Calculations on a rock-salt MgO supercell with 1 of its 16 Mg atoms replaced by Cd (stress-free, space group Im-3m, pseudocubic axes a ≤ b ≤ c) with PBEsol on r²SCAN+rVV10 geometries (remark: not checked against measurements) yield a mean Born effective charge of O along a of -2.00 e, a mean Born effective charge of O along b of -2.00 e and a mean Born effective charge of O along c of -2.00 e.